At the GGA-PBEsol level, monoclinic Sn₂Si₅C [Cm] shows an isotropic aggregate V_S of 3.595 km s⁻¹ and a Debye temperature Θ_D from the average sound velocity of 437.6 K. At the EAM (force field) level, orthorhombic ZrTi₃Ni₈ [Immm] (remark: doubtful: it relaxed to a cell whose proportions differ from the given one's by over 8%) shows an isotropic aggregate V_S of 2.306 km s⁻¹ and a Debye temperature Θ_D from the average sound velocity of 327.3 K. At the PET-OMat-S (machine-learned potential) level, monoclinic Cd₄MgZn₃S₂Te₆ [Cm] shows an isotropic aggregate V_S of 1.751 km s⁻¹ and a Debye temperature Θ_D from the average sound velocity of 186.3 K. According to MACE-MPA-0 (machine-learned potential), monoclinic Fe₃Co₂Ni₃B₄ [Cm] has an isotropic aggregate V_S of 3.873 km s⁻¹ and a Debye temperature Θ_D from the average sound velocity of 621.8 K. According to MACE-MPA-0 (machine-learned potential), monoclinic Ir₂As₂TeSe [P2₁] has an isotropic aggregate V_S of 2.802 km s⁻¹ and a Debye temperature Θ_D from the average sound velocity of 346.0 K. At the PET-OMAD-S (machine-learned potential) level, monoclinic B₈P₂As₂BiSb₃ [Pm] shows an isotropic aggregate V_S of 3.666 km s⁻¹ and a Debye temperature Θ_D from the average sound velocity of 485.9 K. According to PET-MAD-S 1.6 (machine-learned potential), La4Pd4Zn3Sn [Pm] has an isotropic aggregate V_S of 1.514 km s⁻¹ and a Debye temperature Θ_D from the average sound velocity of 180.6 K. According to SevenNet-0 (machine-learned potential), orthorhombic Ag₄CuPd₅ [Amm2] has an isotropic aggregate V_S of 1.688 km s⁻¹ and a Debye temperature Θ_D from the average sound velocity of 225.1 K. According to SevenNet-0 (machine-learned potential), orthorhombic Mg₆Zn₂Se₅STe₂ [Fmm2] has an isotropic aggregate V_S of 2.120 km s⁻¹ and a Debye temperature Θ_D from the average sound velocity of 235.5 K. At the r²SCAN level, monoclinic Sr₆As₂PAt₃ [C2/m] shows an isotropic aggregate V_S of 1.910 km s⁻¹ and a Debye temperature Θ_D from the average sound velocity of 189.2 K. At the PET-OMAD-S (machine-learned potential) level, WMo3P6SbAs [Cm] shows an isotropic aggregate V_S of 3.602 km s⁻¹ and a Debye temperature Θ_D from the average sound velocity of 478.0 K. At the EAM (force field) level, monoclinic Pd₈Ag₅Au [C2/m] shows an isotropic aggregate V_S of 1.820 km s⁻¹ and a Debye temperature Θ_D from the average sound velocity of 245.2 K. At the r²SCAN level, orthorhombic TaWMo₄RuIr [Pmm2] shows an isotropic aggregate V_S of 2.950 km s⁻¹ and a Debye temperature Θ_D from the average sound velocity of 393.5 K. At the r²SCAN level, Zr6TeSe5 [P-62m] shows an isotropic aggregate V_S of 3.085 km s⁻¹ and a Debye temperature Θ_D from the average sound velocity of 371.7 K. At the GGA-PBEsol level, tetragonal Hf₃TaMn₄ [P4/mmm] shows an isotropic aggregate V_S of 2.494 km s⁻¹ and a Debye temperature Θ_D from the average sound velocity of 337.7 K. At the GGA-PBEsol level, orthorhombic Cd₃HgSSe₃ [Amm2] shows an isotropic aggregate V_S of 1.595 km s⁻¹ and a Debye temperature Θ_D from the average sound velocity of 177.6 K. At the PET-OMAD-S (machine-learned potential) level, monoclinic Sr₃CaAg₈ [C2] shows an isotropic aggregate V_S of 1.769 km s⁻¹ and a Debye temperature Θ_D from the average sound velocity of 204.5 K. At the PET-MAD-S 1.6 (machine-learned potential) level, orthorhombic V₃Pd₆Cu₂Ag [Cmmm] shows an isotropic aggregate V_S of 2.543 km s⁻¹ and a Debye temperature Θ_D from the average sound velocity of 349.5 K. At the PET-OMAD-S (machine-learned potential) level, Zn4Sn3SiP8 [C2] shows an isotropic aggregate V_S of 3.006 km s⁻¹ and a Debye temperature Θ_D from the average sound velocity of 359.2 K. At the GGA-PBEsol level, MgCdZn3Te5 [Cm] shows an isotropic aggregate V_S of 1.851 km s⁻¹ and a Debye temperature Θ_D from the average sound velocity of 198.4 K. According to r²SCAN, In2TaNbO8 [P2] has an isotropic aggregate V_S of 3.174 km s⁻¹ and a Debye temperature Θ_D from the average sound velocity of 460.8 K. At the r²SCAN level, monoclinic Ag₂In₂STeSe₂ [C2] shows an isotropic aggregate V_S of 1.599 km s⁻¹ and a Debye temperature Θ_D from the average sound velocity of 175.6 K. At the PET-OMat-S (machine-learned potential) level, Cd2Hg2S2SeTe [Amm2] shows an isotropic aggregate V_S of 1.493 km s⁻¹ and a Debye temperature Θ_D from the average sound velocity of 161.1 K. According to PET-MAD-S 1.6 (machine-learned potential), triclinic In₆Ga₂Te₆SeS [P1] has an isotropic aggregate V_S of 1.631 km s⁻¹ and a Debye temperature Θ_D from the average sound velocity of 179.5 K.